When Cu<sub>5</sub>NiAl<sub>2</sub> [Pn-3m] is calculated with DFT-PBE (remark: doubtful), the energy of mixing ΔE<sub>mix</sub> (reference states: Cu<sub>3</sub>Al and Ni<sub>3</sub>Al, both in space group Fm-3m) is -17.60 meV/atom.